amorphous multicomponent oxide with In, Ga and Zn cations in a mole ratio of 3:2:1, In atom (neighbours O at 2.09, 2.09, 2.13, 2.13 and 2.38 Å; nearest metal Ga at 3.03 Å; 2.26 Å from the defect) at an O vacancy (charge +1; the missing O was bonded to 3 In and 1 Ga; nearest metals In at 1.9 Å, In at 2.3 Å, In at 2.5 Å, Ga at 2.8 Å and In at 3.8 Å) | LAK on r2SCAN geometries (remark: a learned potential made the glass; it may ionize in a larger cell; this form is never the stable one in HSE06) | s-orbital spin population in the atom's PAW sphere: 0.017 electrons | l = 1 projected spin population in the atom's PAW augmentation sphere: 0.009 electrons | d contribution to the atomic spin moment inside the PAW sphere: 0.006 electrons
gaseous GaMe(SH), name: methyl(sulfanyl)gallium | binary-encounter-Bethe (BEB) theory on Hartree-Fock orbitals with an ωB97M-V threshold (remark: not checked against measurements) | total ionisation cross section σ_ion for 50 eV electrons: 10.1 Å² | total ionisation cross section σ_ion for 70 eV electrons: 10.3 Å² | total ionisation cross section σ_ion for 100 eV electrons: 9.78 Å² | total ionisation cross section σ_ion for 200 eV electrons: 7.59 Å² | total ionisation cross section σ_ion for 500 eV electrons: 4.51 Å² | total ionisation cross section σ_ion for 1000 eV electrons: 2.78 Å²